PET-OMat-S+D3(BJ) (machine-learned potential) gives ordered In0.75Ga0.25Se0.75S0.25 (#26) a compression modulus of 28 GPa.